Calculations on a nearest-neighbor Hf<sub>Al</sub>–Hf<sub>Al</sub> pair in α-Al<sub>2</sub>O<sub>3</sub> (R-3c, No. 167) (charge +1, spin 1/2, about D3 symmetry, nucleus: O with 3 Al at 1.85 to 2.00 Å and 1 Hf at 2.01 Å, 2.01 Å from the atom with the most spin, mean of 6 alike) with HSE06 yield a principal ¹⁷O hyperfine value (smallest in size) of 0.96 MHz, a principal ¹⁷O hyperfine value (middle in size) of 1.14 MHz, a principal ¹⁷O hyperfine value (largest in size) of -4.92 MHz and a core-polarization part of the isotropic ¹⁷O hyperfine coupling of 0.94 MHz. Calculations on In on Hf's site next to interstitial H in monoclinic HfO2 (P21/c) (charge +1, spin 1/2, about C1 symmetry, nucleus: O with 3 Hf at 2.09 to 2.14 Å and 1 O at 2.32 Å, 2.32 Å from the atom with the most spin) with HSE06 yield a principal ¹⁷O hyperfine value (smallest in size) of 2.50 MHz, a principal ¹⁷O hyperfine value (middle in size) of 3.39 MHz, a principal ¹⁷O hyperfine value (largest in size) of -148 MHz and a core-polarization part of the isotropic ¹⁷O hyperfine coupling of 43.0 MHz.